the dissociation of adsorbed AlHF2 into adsorbed AlHF and F on the Al/Ru-terminated RuAl(110) surface was studied in rev-vdW-DF2, where its Al-F distance in the transition state (breaking bond) equals 2.75 Å, its magnitude of the transition state's imaginary frequency (rigid slab) equals 92 cm-1, its net Bader charge on the adsorbate in the transition state equals -0.09 e and its zero-point correction to the forward barrier equals -0.03 eV.